Crystal; Symmetry; Case; Theory; net magnetic moment μ [μB/atom]
trigonal MoVTe₄; P3̄m1; +2% biaxial strain in the (0001) plane; LDA; 0.11